Computed values

Crystal & Space group & Functional & Incompressibility [GPa] \\
\hline
PaVO$_{5}$ & Pbcm & r2SCAN+U & 157 \\
HfSnO4 & P2/c & r2SCAN & 198 \\
YHf$_{2}$Ru$_{3}$ & P4/mmm & PBEsol & 178 \\
Mg$_{3}$WO$_{6}$ & P2$_{1}$/c & r2SCAN & 158 \\
SrPtSb$_{2}$ & Cmcm & r2SCAN+rVV10 & 71 \\
Ta$_{2}$Te$_{3}$ & C2/m & r2SCAN+rVV10 & 43 \\
ZrPdSb & Pnma & r2SCAN & 139 \\
Li$_{5}$Fe$_{3}$As$_{2}$O$_{10}$ & P1 & r2SCAN+U & 100 \\